First-principles data

r2SCAN+rVV10 predicts that Sn3ZnO4 (Amm2) has a V/N of 17 Å³/atom.

MACE-MPA-0 (machine-learned potential) predicts that TiRuNi3In3 (Amm2) has a bulk modulus of 128 GPa.

PET-OMat-S (machine-learned potential) gives Rh8Ge (I4/mmm) a V/N of 14 Å³/atom.

DFT (r2SCAN) predicts that BaSrCrSnO6 (F-43m) (-3% biaxial strain in the (001) plane) has a V/N of 12 Å³/atom.

r2SCAN+rVV10 gives hexagonal SrNiO3 (P63/mmc) (at 6 GPa) a calculated minimum vertical band gap of 1.803 eV.

DFT (PBEsol) gives Ta₄SnC₂Se (No. 187) a formation enthalpy of -0.5 eV per atom.

DFT (PBEsol) predicts that Sr₂HfPbO₆ (No. 146) (remark: doubtful) has a length of lattice vector c of 14.20 angstrom.

optB86b-vdW gives LiNbIrAl (No. 216) a G_Hill of 93.77 GPa, a Young's modulus (Voigt–Reuss–Hill average) of 238.7 GPa, a single-crystal elastic constant C11 of 252.1 GPa, a single-crystal elastic constant C12 of 136.8 GPa, a single-crystal elastic constant C44 of 129.9 GPa and a VRH Poisson's ratio of 0.273.

MACE-MPA-0+D3(BJ) (machine-learned potential) predicts that C₇H₈N₄Se (No. 4) (remark: without LO-TO splitting) has a highest phonon wavenumber at q = 0 (without LO–TO splitting) of 3145 cm^-1.

r2SCAN+D3(BJ) gives Ga₄TeSe₃ (No. 8) (+0.8% [010] uniaxial strain) a lattice parameter a of 13.24 angstrom, a lattice parameter b of 7.728 angstrom, a length of lattice vector c of 9.226 angstrom, a mass density of 5.088 g/cm3, a mean nearest-neighbor separation of 2.467 angstrom and a min. Te–1NN distance of 2.625 angstrom.

DFT (r2SCAN) gives La₂Co₂Pb (No. 166) a D(E) averaged from about 0.2 eV below to about 0.2 eV above EF of 0.921 states/eV per atom.

DFT (PBEsol) gives Mo2C (I4/mcm) a D(E) averaged from about 0.2 eV below to about 0.2 eV above EF of 0.660 states/eV per atom.